First-principles data

[PET-OMAD-S (machine-learned potential)] Ca4 Ge1 S5 (I4, no. 79): ΔH_f = -1.82 eV atom⁻¹